Simulation summary

At the ensemble Monte Carlo (on r²SCAN's valleys corrected by HSE06) level, LiMgIn3P4 (I222) (bands: hse06, direction: fastest, kelvin: 300, field: 100, length: 50) shows a mean electron velocity over the first 50 nm of travel (E = 100 kV/cm) of 3.19 10⁷ cm/s and a longitudinal electron mobility (∥ E, Monte Carlo) of 1700 cm²/(V s).
At the ensemble Monte Carlo (on r²SCAN's valleys corrected by HSE06) level, orthorhombic AgAsGa2S2 (Cmc21, orthorhombic) shows a mean electron velocity over the first 50 nm of travel (E = 100 kV/cm) of 3.43 10⁷ cm/s and an electron drift velocity v_d at E = 100 kV/cm of 1.12 10⁷ cm/s.